Calculated properties

At the GGA-PBEsol level, CrB-type YGe (space group Cmcm) (-1.2% uniaxial strain along [100]) shows a calculated band gap of 0.00 eV. In experiments on unstrained YGe (Cmcm), the band gap is 0 eV (metallic, no gap).

At the optB88-vdW level, WZnAl$_2$ (space group Fmmm, #69) shows a volume of 15.0 Å³ per atom.

According to HSEsol, LaRh$_2$P$_2$ (space group I4/mmm, #139) has a lowest optical phonon at the zone centre (negative if imaginary) of 105.6 cm⁻¹.

According to SevenNet-0 (machine-learned potential), rutile NbO$_2$ (at 2.5 gigapascals) (remark: without LO-TO splitting) has a top optical phonon of 621 cm⁻¹.

According to PET-MAD-S 1.6 (machine-learned potential), NaCuHgSiS$_4$ (space group I$\bar{4}$, #82) has a bulk modulus of 57 GPa.

At the GGA-PBEsol level, MgScCu$_4$ (space group F$\bar{4}$3m, #216) ([111] axis strained uniaxially by +1%) shows a volume of 14.2 Å³ per atom.

According to r²SCAN, ordered Zr$_{0.25}$Ti$_{0.75}$C (space group Cmmm, #65) has a volume of 10.9 Å³ per atom.

At the PET-OMat-S (machine-learned potential) level, V$_2$Ni (space group Fmmm, #69) (biaxial ε$_∥$ = -1%, (010) plane) shows a lowest optical phonon at the zone centre (negative if imaginary) of 128.6 cm⁻¹.

At the HSE06+BSE level, RbH (space group P6$_3$/mmc, #194) (fixed CsH cell) shows a binding energy of the lowest direct exciton of 1.078 eV, an energy of the lowest bright exciton of 2.798 eV and a refractive index at 589 nm with excitons of 2.150.

According to vdW-DF-cx, Ag$_{10}$PtAu (space group Fmmm, #69) has a density of states within about 0.4 eV of the Fermi level of 0.273 states/eV per atom.

According to GGA-PBEsol, TiGeO$_4$ (space group Cmmm, #65) (at 15 gigapascals) (remark: without LO-TO splitting) has a top optical phonon of 872 cm⁻¹.

At the SCAN0 level, Rb$_4$RuO$_4$ (space group C2/m, #12) shows a calculated band gap of 3.00 eV.

According to HSE06, Ba$_5$SrS$_2$Se$_4$ (space group C2/m, #12) has a calculated band gap of 2.88 eV.

At the SOGGA level, Fr$_2$CdH$_4$ (space group I4/mmm, #139) (remark: without LO-TO splitting) shows a top optical phonon of 1093 cm⁻¹.

According to HSE06, GaAl3AsSb3 (space group P3m1) (remark: doubtful: the gap is so narrow that the bands may be inverted) has a hole mass (harmonic mean over directions) of 0.168 m_e.

According to SOGGA, WAlSe$_3$S (space group Amm2, #38) (remark: doubtful: the cells may differ in a second way, such as a distortion that only some of them made, so their differences needn't come from the stated change) has a density of states within about 0.4 eV of the Fermi level of 0.417 states/eV per atom.

At the PET-MAD-S 1.6 (machine-learned potential) level, Sc$_2$Al$_3$AgSe$_8$ (space group Imm2, #44) shows a transverse speed of sound in a polycrystal of 2.146 km/s and an elastic Debye temperature of 251.8 K.

At the PBEsol+DMFT level, MnPtF6 (space group R-3) shows a largest lasting moment of a d shell in the paramagnet of 4.880 μB and a largest instantaneous moment of a d shell of 4.893 μB.

At the r²SCAN level, InGe (space group Fd$\bar{3}$m, #227) shows an energy of formation of 0.35 eV per atom.

At the r²SCAN level, YSO (space group Cmce, #64) shows a calculated band gap of 1.53 eV.

At the r²SCAN level, RhPt$_3$B$_4$ (space group C222, #21) shows a density of states within about 0.4 eV of the Fermi level of 0.218 states/eV per atom and a highest zone-centre vibration of the computed cell of 921.7 cm⁻¹.

According to HISS, Cd$_2$Pb$_2$SeS$_3$ (space group C2, #5) (fixed Cd$_2$Hg$_2$SeS$_3$ cell) has a calculated band gap of 1.31 eV.

At the GW (G₀W₀@PBE) level, LiBeAs (space group P4/nmm, #129) (biaxial ε$_∥$ = -3%, (100) plane) shows a calculated smallest direct gap of 1.644 eV.

At the GGA-PBEsol level, Al$_3$GaC$_2$O$_2$ (space group Fmm2, #42) (remark: without LO-TO splitting) shows a top optical phonon of 802 cm⁻¹.